Computed values

single Co interstitial in bond-switching amorphous SiO₂ of ordinary density, average of the lowest-energy sites of the cells
functional: r2SCAN+rVV10 on r2SCAN geometries
remark: not checked against measurements; the glass is a bond-switching model
transition level above valence band (+2/+1): 1.83 eV
transition level above valence band (+1/0): 4.07 eV
transition level above valence band (0/-1): 4.74 eV

aqueous InCl₂(H₂O)-AsH₂ + H₃PO₄ reaction (In–As cleavage, InAs cluster model), extra explicit waters: 3, etchant: 1 M, path: new group binds to the metal first
functional: B3LYP-D4/C-PCM
remark: this method missed its lab check; the metal has fewer neighbors than in many solids, so may react far more easily than its film; the metal may hold too few waters; ωB97M-V's barriers on metals are below measured ones
Gibbs energy rise at 25 °C (between the two points that set ωB97M-V's barrier): 78.4 kJ/mol

Al/Al(111), single adatom at a B-type step with alternating Al and Ni edge atoms
functional: GGA-PBEsol
remark: the same calculation in r2SCAN+rVV10 missed its lab check on metal adatoms; the adatom is metastable, as it's lower once it enters or rearranges the surface; the clean slab's structure differs between functionals; the added element's arrangement is assumed
adsorption energy at the step's foot, from the free atom (negative if bound): -3.833 eV

bare GaN(10-10), C atom (bonded to H and 2 C; one of 5 alike) of intact adsorbed aniline, coverage 1.01 per nm²
functional: r2SCAN ΔSCF on r2SCAN+rVV10 geometries
remark: not checked against measurements
core-level C 1s binding-energy shift (relative to C bonded to H and 2 C in gaseous aniline, a mean over 5 such atoms): 0.31 eV
initial-state part of the C 1s shift (relative to C bonded to H and 2 C in gaseous aniline, a mean over 5 such atoms): 1.68 eV
final-state (screening) part of the C 1s shift (relative to C bonded to H and 2 C in gaseous aniline, a mean over 5 such atoms): -1.37 eV